First-principles data

Task: estimate the ωB97M-V/C-PCM//B3LYP-D4 with no outer waters and a literature proton hydration energy result for the reaction [Ta(C3H2O4)(OH)3(H2O)](aq) ⇌ [TaO(C3H2O4)(OH)2(H2O)]⁻(aq) + H⁺(aq) (ligand, in any protonation state: malonate) (remark: the same calculation in ωB97M-V/SMD missed its lab check).
Answer: acid dissociation exponent at 25 °C 0.5

Q: What does ωB97M-V/SMD//B3LYP-D4 with 12 explicit outer waters give for the aqueous equilibrium [FeF3(H2O)3] ⇌ [FeF3(OH)(H2O)2]⁻ + H⁺ (remark: this method missed its lab check; the method's mean absolute error on like measurements is 1.6 log units)?
A: The acid dissociation exponent at 25 °C is 5.1 and the standard free energy of reaction (ΔG°_r, 25 °C) is 29.0 kJ/mol.

Task: estimate the ωB97M-V/C-PCM//B3LYP-D4 with no outer waters and a literature proton hydration energy result for the aqueous equilibrium [SeO2(OH)2] ⇌ [SeO3(OH)]⁻ + H⁺ (remark: the same calculation in ωB97M-V/SMD missed its lab check).
Answer: acid dissociation exponent at 25 °C -7.9

Task: estimate the ωB97M-V/C-PCM//B3LYP-D4 with no outer waters and a literature proton hydration energy result for the aqueous equilibrium [As(OH)2(H2O)]⁺ ⇌ [As(OH)3] + H⁺ (remark: the same calculation in ωB97M-V/SMD missed its lab check).
Answer: acid dissociation exponent at 25 °C -16.2

Q: What does r²SCAN-D4/SMD//B3LYP-D4 with 12 explicit outer waters give for [CoF3(H2O)3]⁻ = [CoF3(OH)(H2O)2]²⁻ + H⁺ (aqueous) (remark: the same calculation in ωB97M-V/SMD missed its lab check; the method's mean absolute error on like measurements is 2.6 log units)?
A: The acid dissociation exponent at 25 °C is 14.3.

Q: What does LC-ωPBE-D3(BJ)/SMD//B3LYP-D4 with no outer waters and a literature proton hydration energy give for [Fe(NH2OH)(H2O)5]³⁺(aq) ⇌ [Fe(NH2O)(H2O)5]²⁺(aq) + H⁺(aq) (ligand, in any protonation state: hydroxylamine) (remark: the same calculation in ωB97M-V/SMD missed its lab check; the method's mean absolute error on like measurements is 4.1 log units; a ligand is largely a radical, so the oxidation state is only formal)?
A: The acid dissociation exponent at 25 °C is -12.5.

Q: What does ωB97M-V/SMD//B3LYP-D4 with 12 explicit outer waters give for the aqueous deprotonation reaction [Cd(OH)(H2O)5]⁺ → [Cd(OH)2(H2O)4] + H⁺ (remark: this method missed its lab check; the method's mean absolute error on like measurements is 1.6 log units)?
A: The acid dissociation exponent at 25 °C is 10.0 and the standard free energy of reaction (ΔG°_r, 25 °C) is 57.0 kJ/mol.

Q: What does ωB97M-V/SMD//B3LYP-D4 with 12 explicit outer waters plus a DLPNO-CCSD(T) correction found without them give for the aqueous equilibrium [In(NH3)2(H2O)4]³⁺ ⇌ [In(NH3)2(OH)(H2O)3]²⁺ + H⁺ (remark: the same calculation in ωB97M-V/SMD missed its lab check; the method's mean absolute error on like measurements is 1.9 log units)?
A: The acid dissociation exponent at 25 °C is 0.9.

Task: estimate the ωB97M-V/SMD//B3LYP-D4 with no outer waters and a literature proton hydration energy result for the loss of one H⁺ and 2 H2O from [Zr(OH)2(H2O)6]²⁺ to give [Zr(OH)3(H2O)3]⁺ in aqueous solution (remark: this method missed its lab check; the method's mean absolute error on like measurements is 4.1 log units).
Answer: acid dissociation exponent at 25 °C -5.2 and standard free energy of reaction (ΔG°_r, 25 °C) -29.8 kJ/mol

Task: estimate the LC-ωPBE-D3(BJ)/SMD//B3LYP-D4 with no outer waters and a literature proton hydration energy result for the acid dissociation [Ag(C6H5N3)(H2O)3]⁺ ⇌ [Ag(C6H4N3)(H2O)] + 2 H2O + H⁺ in water (ligand, in any protonation state: benzotriazole) (remark: the same calculation in ωB97M-V/SMD missed its lab check; the method's mean absolute error on like measurements is 4.1 log units; a structure keeps a stray imaginary mode).
Answer: acid dissociation exponent at 25 °C 2.2

Task: estimate the LC-ωPBE-D3(BJ)/SMD//B3LYP-D4 with no outer waters and a literature proton hydration energy result for the deprotonation of [In(NO3)(H2O)5]²⁺ in water to give [In(NO3)(OH)(H2O)4]⁺ and H⁺ (ligand, in any protonation state: nitrate) (remark: the same calculation in ωB97M-V/SMD missed its lab check; the method's mean absolute error on like measurements is 4.1 log units).
Answer: acid dissociation exponent at 25 °C 1.8

Task: estimate the PBE0-D3(BJ)/SMD//B3LYP-D4 with no outer waters and a literature proton hydration energy result for the deprotonation of [TiO(H3PO4)(H2O)4]²⁺ in water to give [TiO(H2PO4)(H2O)4]⁺ and H⁺ (ligand, in any protonation state: phosphate) (remark: the same calculation in ωB97M-V/SMD missed its lab check; the method's mean absolute error on like measurements is 4.1 log units).
Answer: acid dissociation exponent at 25 °C -5.5

Q: What does ωB97M-V/SMD//B3LYP-D4 with no outer waters and a literature proton hydration energy give for the reaction [ReO2(O2)(OH)(H2O)](aq) ⇌ [ReO3(O2)]⁻(aq) + H2O + H⁺(aq) (ligand, in any protonation state: peroxide) (remark: this method missed its lab check; the method's mean absolute error on like measurements is 4.1 log units)?
A: The acid dissociation exponent at 25 °C is -9.2 and the standard free energy of reaction (ΔG°_r, 25 °C) is -52.8 kJ/mol.

Q: What does ωB97M-V/SMD//B3LYP-D4 with no outer waters and a literature proton hydration energy give for the reaction [Au(OH)3(H2O)](aq) ⇌ [Au(OH)4]⁻(aq) + H⁺(aq) (remark: this method missed its lab check; the method's mean absolute error on like measurements is 4.1 log units)?
A: The acid dissociation exponent at 25 °C is 1.4 and the standard free energy of reaction (ΔG°_r, 25 °C) is 8.3 kJ/mol.

Q: What does r²SCAN-D4/SMD//B3LYP-D4 with no outer waters and a literature proton hydration energy give for the reaction [ZrF(OH)3(H2O)2](aq) ⇌ [ZrF(OH)4(H2O)]⁻(aq) + H⁺(aq) (remark: the same calculation in ωB97M-V/SMD missed its lab check; the method's mean absolute error on like measurements is 4.0 log units)?
A: The acid dissociation exponent at 25 °C is 9.3.

Task: estimate the PBE0-D3(BJ)/SMD//B3LYP-D4 with no outer waters and a literature proton hydration energy result for the acid dissociation equilibrium C6H15NO3 ⇌ H⁺ + C6H14NO3⁻ in aqueous solution (ligand, in any protonation state: triethanolamine) (remark: the same calculation in ωB97M-V/SMD missed its lab check; the method's mean absolute error on like measurements is 3.8 log units).
Answer: acid dissociation exponent at 25 °C 20.1